First-principles data

Ti2Zr3S4Se6 in #156
functional: LDA
calculated band gap: 0.00 eV

Na2LiOCl in #123
functional: PET-MAD-S 1.6 (machine-learned potential)
bulk modulus: 43 GPa

ThOHI in R-3m
functional: SevenNet-0+D3(BJ) (machine-learned potential)
shear modulus (Hill average): 19.92 GPa
Young's modulus (Hill average): 52.63 GPa
elastic constant C11: 132.9 GPa
elastic constant C12: 43.82 GPa
elastic constant C13: 18.71 GPa
elastic constant C33: 58.65 GPa

Ge2In2STe4 in P-3m1
functional: rVV10
remark: doubtful: the cell is unstable against strain in DFT
elastic constant C11: 50.49 GPa
elastic constant C12: 49.64 GPa
elastic constant C13: 21.90 GPa
elastic constant C33: 43.30 GPa
elastic constant C44: -12.17 GPa

BaCoIrAs2 in #22
functional: r²SCAN
density of states within about 0.4 eV of the Fermi level: 0.602 states/eV per atom
highest zone-centre vibration of the computed cell: 262.0 cm⁻¹
energy of mixing from BaIr2As2 and BaCo2As2 in the I4/mmm structure: 8.686 meV/atom

Ti4RuCu in P4/mmm
functional: PET-OMat-S (machine-learned potential)
lowest optical phonon at the zone centre (negative if imaginary): 103.4 cm⁻¹

Ga2AlN3 in #119, at p = 10 GPa
functional: r²SCAN
change in volume: -4.412 %

BeMgGeTe4 in #82
functional: PBEsol
elastic Debye temperature: 198.5 K